Computed values

a 5-layer stack of BN in Ab Bc Ab Ba Cb stacking (stacking notation starts at the bottom, capitals mark anions) was studied in r2SCAN+rVV10 (remark: not checked against measurements), where its difference in mean electrostatic potential at the atomic sites (layer 5 minus layer 4, counted from the bottom) equals -142.5 mV and its electron transfer into layer 5 from the underlying layer 4 equals 3.29 ×10¹² cm⁻².